Calculated properties

When hafnium-site copper (Cu(Hf)) in hafnon (HfSiO4) (charge -2, spin 1/2, about C2v symmetry, nucleus: O with 1 Si at 1.63 Å and 2 Hf at 2.11 to 2.30 Å, 4.49 Å from the atom with the most spin, mean of 2 alike) is calculated with hybrid DFT (HSE06), the ¹⁷O A_iso is -2.12 MHz, the anisotropic ¹⁷O hyperfine coupling constant b (A∥ = a + 2b) is -0.72 MHz, the ¹⁷O quadrupolar coupling constant CQ is -3.03 MHz, the EFG asymmetry parameter η is 0.76, the net spin within the atom's Voronoi cell is 0.004 electrons and the Np↑ − Np↓ in the atom's PAW sphere is 0.003 electrons.
When Y on La's site next to Y on La's site in hexagonal La2O3 in P-3m1 (charge +1, spin 1/2, about Cs symmetry, nucleus: O with 2 Y at 2.28 Å, 1 O at 2.36 Å and 2 La at 2.50 to 2.74 Å, 2.36 Å from the atom with the most spin) is calculated with hybrid DFT (HSE06), the ¹⁷O A_iso is -53.2 MHz, the anisotropic ¹⁷O hyperfine coupling constant b (A∥ = a + 2b) is -59.0 MHz, the ¹⁷O quadrupolar coupling constant CQ is -6.63 MHz, the EFG asymmetry parameter η is 0.07, the net spin within the atom's Voronoi cell is 0.372 electrons and the net s-electron spin within the atom's projector augmented-wave sphere is 0.009 electrons.